DFT results

compound	functional	remark	log10 of the forward rate constant in s⁻¹ at 200 °C	log10 of the forward rate constant in s⁻¹ at 300 °C	log10 of the forward rate constant in s⁻¹ at 400 °C	log10 k_b (s⁻¹ per site, unit coverages) at 300 °C	log10 of the fraction of gas-phase collisions with the surface that lead to reaction at 300 °C
the reaction RhCp(CO)2* → Rh(CO)2* + (Cp)* on Si-terminated MnP-type RhSi(011) (axes b < a < c)	harmonic transition-state theory on RPBE//rev-vdW-DF2	the saddle is mainly another motion than the bond's breaking	6.4	7.4	8.1	-1.6	-7.4